Calculated properties

YScAuAg (F-43m, cubic), neutral Sc vacancy, 32-atom host supercell
functional: GGA-PBEsol
N(E) within ~0.4 eV of EF: 0.785 states/eV per atom

PrPd2Si2 (I4/mmm, tetragonal)
functional: rev-vdW-DF2+U
remark: not the ground state
N(E) within ~0.4 eV of EF: 1.047 states/eV per atom
near-EF spin polarization: 43.94 %
largest single-site spin moment (m_max): 1.809 Bohr magnetons

K2TiNbO6 (P4mm, tetragonal), substitutional Mn on the Ti site, 1/4 substitution
functional: r²SCAN
remark: doubtful
N(E) within ~0.4 eV of EF: 0.163 states/eV per atom
near-EF spin polarization: -27.32 %
net spin magnetic moment per cell: 2.398 Bohr magnetons
largest single-site spin moment (m_max): 0.736 Bohr magnetons

ordered In2.5Al0.5N2As (P3m1, trigonal), substitutional Sn on the In site (site 1 of 5), 1/15 substitution
functional: GGA-PBEsol
N(E) within ~0.4 eV of EF: 0.206 states/eV per atom

V2CSi (P63/mmc, hexagonal)
functional: GGA-PBEsol
N(E) within ~0.4 eV of EF: 0.605 states/eV per atom

MgSc2Al9 (P4/mmm, tetragonal)
functional: SOGGA11
N(E) within ~0.4 eV of EF: 0.372 states/eV per atom

Pt (Fm-3m), Nb substituting for Pt, 6.25% Nb
functional: HSE
N(E) within ~0.4 eV of EF: 0.914 states/eV per atom

MnCoZn2 (P4mm)
functional: optPBE-vdW
N(E) within ~0.4 eV of EF: 0.752 states/eV per atom
near-EF spin polarization: -11.40 %
largest single-site spin moment (m_max): 2.865 Bohr magnetons

2H-TaS2 (P63/mmc)
functional: optB88-vdW
N(E) within ~0.4 eV of EF: 0.644 states/eV per atom

TaMn4Cr (Amm2, orthorhombic)
functional: r²SCAN
remark: doubtful
N(E) within ~0.4 eV of EF: 0.616 states/eV per atom
near-EF spin polarization: -15.17 %
largest single-site spin moment (m_max): 3.713 Bohr magnetons
mixing enthalpy with respect to Cmmm TaCr5 and Cmmm TaMn5: -86.81 meV per atom

W5AlN6 (P3m1, trigonal), neutral antisite W on the Al sublattice, 48-atom host supercell
functional: HISS
N(E) within ~0.4 eV of EF: 0.397 states/eV per atom

Ba2ScPd4Sn3 (P-4m2), neutral Pd vacancy (site 3 of 3), 30-atom cell
functional: GGA-PBEsol
N(E) within ~0.4 eV of EF: 0.651 states/eV per atom

LaCu2Sb2S2O4 (Fmmm, orthorhombic), substitutional Zn on the Cu site, 1/6 substitution
functional: HSE
N(E) within ~0.4 eV of EF: 0.194 states/eV per atom

Mo2Ga2C (P63/mmc, hexagonal)
functional: HSE
N(E) within ~0.4 eV of EF: 0.299 states/eV per atom

Mn3FeS6 (R-3, rhombohedral), substitutional Ni on the Mn site (site 1 of 2), 1/9 substitution
functional: BEEF-vdW
N(E) within ~0.4 eV of EF: 0.690 states/eV per atom
near-EF spin polarization: -33.18 %
net spin magnetic moment per cell: 25.84 Bohr magnetons
largest single-site spin moment (m_max): 2.773 Bohr magnetons

Zr3Al2 (P42/mnm, tetragonal)
functional: r²SCAN
N(E) within ~0.4 eV of EF: 0.944 states/eV per atom